DFT (r2SCAN) predicts that Ag₄S₃O₃ (P1, #1) (-2% biaxial strain parallel to (100)) has a strain energy per atom of 3.154 meV per atom and an average in-plane stress (tensile positive) of -1.451 GPa.